Computed values

Compound, Symmetry, Case, Functional, Remark, Result, expt.
SrCr2C2, I4/mmm, +1% biaxial strain in the (001) plane, DFT-LDA, -, calculated VBM–CBM gap 0.00 eV, -
NiCu, "Pmmn, #59", -, HISS, -, net spin moment 0.48 Bohr magnetons per atom, -
Mg5TiAl2, "C222, #21", -, optB86b-vdW, -, electronic DOS in a window of about ±0.2 eV centered on the Fermi energy 0.716 states/eV per atom; spin polarization near the Fermi level 13.02 %; maximum local spin moment 0.687 Bohr magnetons, -
ordered Cd0.5Hg0.5S, "R3m, #160", under 3 GPa pressure, r2SCAN meta-GGA, without LO-TO splitting, highest Γ-point phonon frequency 311 cm^-1, -
TaW2MoN4, "Amm2, #38", -, r2SCAN+SOC, -, E_f -0.52 eV per atom, -
Ir2SbAsSe2, P21, -, r2SCAN meta-GGA, -, shortest bond length from Sb to its first coordination sphere 2.572 Å; longest Sb bond length in the first coordination shell 2.583 Å, -
C15 TiCr2, -, (001)-plane biaxial strain: +3%, DFT (PBEsol), without LO-TO splitting, highest Γ-point phonon frequency 401 cm^-1, -
ZrHf3C4, Pmmm, -, OFR2, -, E_f -1.12 eV per atom, -
PtTeI2, "P21/m, #11", -, rVV10, -, bulk modulus B 20 GPa, -
RbNaO, "F-43m, #216", -, DFT (PBEsol), -, frequency of the lowest Γ-point optical mode (negative values denote imaginary frequencies) 134.0 cm^-1; ⟨ε∞⟩ 3.526; optical absorption threshold at 10 per micron 2.743 eV; 589 nm reflectivity 14.67 %; RI at 589 nm 2.208; imaginary part of the refractive index at 589 nm 0.245, -
CaZr2TeO8, Cmmm, -3% biaxial strain in the (001) plane, DFT (PBEsol), without LO-TO splitting, highest Γ-point phonon frequency 827 cm^-1, -
PtAg2, "I4/mmm, #139", -, r2SCAN meta-GGA, -, electronic DOS in a window of about ±0.2 eV centered on the Fermi energy 0.348 states/eV per atom; Fermi velocity averaged over the Fermi surface 9.593 10⁵ m/s; Drude plasma energy ħω_p averaged over directions 7.423 eV; free-carrier plasma energy in the ab plane 7.908 eV; free-carrier plasma energy in the c direction 6.344 eV; directionally averaged resistivity–mean free path product 9.136 10⁻¹⁶ Ω m², -
Co3RuPd4Si4, "I-42m, #121", -, DFT (PBEsol), -, Poisson's ratio (Voigt–Reuss–Hill average) 0.371; vL (polycrystal) 5.667 km/s; polycrystalline transverse sound velocity 2.564 km/s; Debye temperature ΘD from the average sound velocity 367.4 K, -
Ba3SSe2, "Immm, #71", -, GLLB-SC, doubtful, conduction-band effective mass 0.45 mₑ, -
ordered In0.5Al0.5N, "I-42d, #122", -1% axial strain in the [001] direction, vdW-DF-cx, -, calculated lowest direct band-gap energy E_dir 1.440 eV, "In0.5Al0.5N (alloy, wurtzite, P63mc): optical gap = 2.56 eV (film, sputtered on sapphire, degenerate n-type 10^20-10^21 cm-3, Burstein-Moss shifted)"
Ti4Ga3, "P6/mmm, #191", -, HSE06 hybrid DFT, -, electronic DOS in a window of about ±0.2 eV centered on the Fermi energy 0.289 states/eV per atom; Hill shear modulus 107.6 GPa; E_Hill 253.2 GPa; C11 283.1 GPa; C12 51.51 GPa; C13 65.64 GPa, -